| crystal | system | method | remark | ZPE [eV] |
|---|---|---|---|---|
| gaseous S(OiPr)2 | name: diisopropoxosulfur | ωB97X-D3(BJ) | - | 5.431 |
| gaseous Cr(CO)4(CNMe)⁻ | doublet, anion of: tetracarbonyl(methyl isocyanide)chromium | ωB97X-D3(BJ) | - | 2.196 |
| gaseous Ni(vtms)(CO)3⁺ | doublet, cation of: tricarbonyl(vinyltrimethylsilane)nickel | ωB97X-D3(BJ) | - | 4.892 |
| gaseous Co(acac)(C4H6)⁻ | quartet, anion of: (acetylacetonato)(butadiene)cobalt | ωB97X-D3(BJ) | a ground state's spin is unsure | 5.348 |
| gaseous Pt(CO)3(NMe3)⁺ | doublet, cation of: tricarbonyl(trimethylamine)platinum | ωB97X-D3(BJ) | - | 4.021 |
| gaseous SeMe(OSiMe3)⁻ | doublet, anion of: methyl(trimethylsiloxo)selenium | ωB97X-D3(BJ) | - | 4.113 |
| gaseous Cr(CO)4(N2)⁺ | quartet, cation of: tetracarbonyl(dinitrogen)chromium | ωB97X-D3(BJ) | a ground state's spin is unsure | 1.048 |
| gaseous Ni(OH)(iPr-amd)⁺ | quartet, cation of: (N,N'-diisopropylacetamidinato)(hydroxo)nickel | ωB97X-D3(BJ) | a ground state's spin is unsure | 7.010 |
| gaseous Mo(CO)5(SMe2) | name: pentacarbonyl(dimethyl sulfide)molybdenum | ωB97X-D3(BJ) | - | 3.276 |
| gaseous BMe3(SMe2)⁻ | doublet, in loosely held pieces, anion of: (dimethyl sulfide)trimethylboron | ωB97X-D3(BJ) | the ion is at best metastable | 5.026 |
| gaseous MoCl5(py)⁻ | triplet, anion of: pentachloro(pyridine)molybdenum | ωB97X-D3(BJ) | - | 2.671 |
| gaseous Cr(CO)5(NCMe)⁻ | doublet, in loosely held pieces, anion of: (acetonitrile)pentacarbonylchromium | ωB97X-D3(BJ) | - | 2.393 |
| gaseous SeH(NEt2) | name: (diethylamido)hydridoselenium | ωB97X-D3(BJ) | - | 4.025 |
| gaseous MnCp(CO)2(PH3)⁻ | doublet, in loosely held pieces, anion of: dicarbonyl(cyclopentadienyl)(phosphine)manganese | ωB97X-D3(BJ) | - | 3.411 |